{"compound": "tetragonal GaFe4Ti2As", "space_group": "P4/mmm", "method": "r2SCAN", "average volume per atom [Å3/atom]": 12}
{"compound": "monoclinic VMnF6", "space_group": "P21/c", "method": "r2SCAN", "enthalpy of formation [eV/atom]": -3.1}
{"compound": "monoclinic Be2LuF7", "space_group": "C2/m", "method": "r2SCAN", "density [g/cm3]": 2.75, "energy above the convex hull of competing phases [meV per atom]": 76, "crystal binding energy relative to isolated atoms [eV/atom]": 5.59}
{"compound": "RaThBr6", "space_group": "Cmme", "method": "HSE06", "theoretical min. direct gap [eV]": 4.26}
{"compound": "hexagonal NbHTe2", "space_group": "P63/mmc", "method": "r2SCAN+rVV10", "enthalpy of formation [eV/atom]": -0.6}
{"compound": "tetragonal LiKS", "space_group": "P4/nmm", "method": "r2SCAN+rVV10", "magnetization M [μ_B/atom]": 0.0}
{"compound": "ThMnGa3", "space_group": "P42/mmc", "method": "r2SCAN", "magnetization M [μ_B/atom]": 0.7}
{"compound": "CsH2AsO4", "space_group": "Fdd2", "lab value": "CsH2AsO4 (I-42d): density 3.53 g/cm³ (single crystal)", "method": "r2SCAN", "density [g/cm3]": 3.55, "energy above the convex hull of competing phases [meV per atom]": -29, "crystal binding energy relative to isolated atoms [eV/atom]": 3.92}